r²SCAN-L run on Be3Zn3Se5Te (P3m1) finished: conduction-band effective mass = 0.19 mₑ
PBEsol+U run on Zr₂N₂O (I4/mmm) (remark: doubtful) finished: conduction-band effective mass = 0.32 mₑ
WC run on CaAg₂Te₂ (calcium silver telluride) (P-3m1) finished: conduction-band effective mass = 0.11 mₑ
r2SCAN meta-GGA run on Ga₂AlPAs₂ (Imm2) finished: conduction-band effective mass = 0.12 mₑ
r²SCAN+rVV10 run on MgGa₂O₄ (magnesium gallium oxide) (Cmcm) finished: conduction-band effective mass = 0.28 mₑ
DFT (PBEsol) run on BaSrBiSbO₆ (Cm) finished: conduction-band effective mass = 0.40 mₑ
r2SCAN meta-GGA run on Cd₅S₂Te₃ (I-4m2) finished: conduction-band effective mass = 0.10 mₑ
DFT (PBEsol) run on Mg₃STe₂ (Imm2) finished: conduction-band effective mass = 0.20 mₑ
mBEEF run on Cs₂Mg₂PAs (P4mm) finished: conduction-band effective mass = 0.45 mₑ
r²SCAN-L run on CsNaCdSe₂ (cesium sodium cadmium selenide) (I-4m2) finished: conduction-band effective mass = 0.23 mₑ
TASK run on Na₂PbSnCl₆ (sodium lead tin chloride) (R3) (remark: doubtful) finished: conduction-band effective mass = 1.11 mₑ
LDA (VWN) run on Mg₂Al₂S₃Te₂ (P-3m1) finished: conduction-band effective mass = 0.33 mₑ
HSE06 hybrid DFT run on MgZnSi₂Sb₃P (P1) finished: conduction-band effective mass = 0.18 mₑ
r2SCAN meta-GGA run on CsLiHgTe2 (I-4m2) finished: conduction-band effective mass = 0.16 mₑ
N12 run on AuCd2AlSe4 (I-42m) finished: conduction-band effective mass = 0.05 mₑ
r²SCAN-L run on RbAlC₂O₆ (R-3) finished: conduction-band effective mass = 1.50 mₑ